Calculated properties

Hf2NbRh (P4/mmm) by DFT (r2SCAN) → size of the Nb NMR quadrupolar coupling C<sub>Q</sub> 66.2 MHz, highest zero-field quadrupole resonance frequency of the Nb nuclei 11.0 MHz, electric field gradient V<sub>zz</sub> at Rh -6.26 ×10²¹ V/m², EFG asymmetry (Rh) 0.00
VNbHf<sub>2</sub>Ge<sub>2</sub> (Immm) by DFT (r2SCAN) → size of the Nb NMR quadrupolar coupling C<sub>Q</sub> 37.6 MHz, highest zero-field quadrupole resonance frequency of the Nb nuclei 6.11 MHz, electric field gradient V<sub>zz</sub> at V -3.30 ×10²¹ V/m², EFG asymmetry (V) 0.12, size of the V NMR quadrupolar coupling C<sub>Q</sub> 4.15 MHz, highest zero-field quadrupole resonance frequency of the V nuclei 0.889 MHz
NbV2Ga (P4/mmm) by DFT (r2SCAN) → size of the V NMR quadrupolar coupling C<sub>Q</sub> 3.83 MHz, highest zero-field quadrupole resonance frequency of the V nuclei 0.822 MHz, electric field gradient V<sub>zz</sub> at Ga -5.61 ×10²¹ V/m², EFG asymmetry (Ga) 0.00, size of the Ga NMR quadrupolar coupling C<sub>Q</sub> 23.2 MHz, highest zero-field quadrupole resonance frequency of the Ga nuclei 11.6 MHz
La<sub>2</sub>Sc<sub>2</sub>CBi<sub>2</sub> (I4/mmm) by r2SCAN+rVV10 → size of the Sc NMR quadrupolar coupling C<sub>Q</sub> 55.2 MHz, highest zero-field quadrupole resonance frequency of the Sc nuclei 11.8 MHz, electric field gradient V<sub>zz</sub> at C 0.67 ×10²¹ V/m², EFG asymmetry (C) 0.00, electric field gradient V<sub>zz</sub> at Bi 8.24 ×10²¹ V/m², EFG asymmetry (Bi) 0.00
LiCrS2 (P-3m1) by DFT (r2SCAN) → size of the Cr NMR quadrupolar coupling C<sub>Q</sub> 1.24 MHz, highest zero-field quadrupole resonance frequency of the Cr nuclei 0.636 MHz, electric field gradient V<sub>zz</sub> at S -1.60 ×10²¹ V/m², EFG asymmetry (S) 0.02, size of the S NMR quadrupolar coupling C<sub>Q</sub> 2.69 MHz, highest zero-field quadrupole resonance frequency of the S nuclei 1.34 MHz
Y<sub>2</sub>GeMoO<sub>8</sub> (I-4) by DFT (r2SCAN) → size of the Mo NMR quadrupolar coupling C<sub>Q</sub> 6.64 MHz, highest zero-field quadrupole resonance frequency of the Mo nuclei 1.99 MHz
AuNb<sub>2</sub>Hf<sub>2</sub> (I4/mmm) by DFT (r2SCAN) → size of the Nb NMR quadrupolar coupling C<sub>Q</sub> 49.9 MHz, highest zero-field quadrupole resonance frequency of the Nb nuclei 8.31 MHz
MnAg<sub>2</sub>RbBr<sub>6</sub> (P1) by r2SCAN+U+rVV10 → size of the Mn NMR quadrupolar coupling C<sub>Q</sub> 26.0 MHz, highest zero-field quadrupole resonance frequency of the Mn nuclei 7.71 MHz
TaU<sub>3</sub>K<sub>2</sub>O<sub>12</sub> (C2/m) by r2SCAN+U → size of the Ta NMR quadrupolar coupling C<sub>Q</sub> 516 MHz, highest zero-field quadrupole resonance frequency of the Ta nuclei 107 MHz
ThCr2Si2-type LaCo2Si2 (I4/mmm) by DFT (r2SCAN) → size of the Co NMR quadrupolar coupling C<sub>Q</sub> 33.2 MHz, highest zero-field quadrupole resonance frequency of the Co nuclei 6.96 MHz, electric field gradient V<sub>zz</sub> at Si 3.51 ×10²¹ V/m², EFG asymmetry (Si) 0.12
Zr<sub>5</sub>Sb<sub>3</sub>As (P6<sub>3</sub>/mcm) by DFT (r2SCAN) → size of the As NMR quadrupolar coupling C<sub>Q</sub> 76.5 MHz, highest zero-field quadrupole resonance frequency of the As nuclei 38.2 MHz
ErNiBC (P4/nmm) by DFT (r2SCAN) → size of the B NMR quadrupolar coupling C<sub>Q</sub> 1.59 MHz, highest zero-field quadrupole resonance frequency of the B nuclei 0.797 MHz, electric field gradient V<sub>zz</sub> at C -1.62 ×10²¹ V/m², EFG asymmetry (C) 0.00
CdLiCsBr<sub>4</sub> (P2<sub>1</sub>/m) by r2SCAN+rVV10 → size of the Li NMR quadrupolar coupling C<sub>Q</sub> 0.026 MHz, highest zero-field quadrupole resonance frequency of the Li nuclei 0.015 MHz, electric field gradient V<sub>zz</sub> at Cd -10.7 ×10²¹ V/m², EFG asymmetry (Cd) 0.76
Pd<sub>6</sub>MnNb (P4/mmm) by DFT (r2SCAN) → size of the Mn NMR quadrupolar coupling C<sub>Q</sub> 6.29 MHz, highest zero-field quadrupole resonance frequency of the Mn nuclei 1.89 MHz
Pd<sub>12</sub>SrB<sub>6</sub> (R-3m) by DFT (r2SCAN) → size of the B NMR quadrupolar coupling C<sub>Q</sub> 0.676 MHz, highest zero-field quadrupole resonance frequency of the B nuclei 0.343 MHz
MnPd5Al (P4/mmm) by DFT (r2SCAN) → size of the Al NMR quadrupolar coupling C<sub>Q</sub> 1.58 MHz, highest zero-field quadrupole resonance frequency of the Al nuclei 0.475 MHz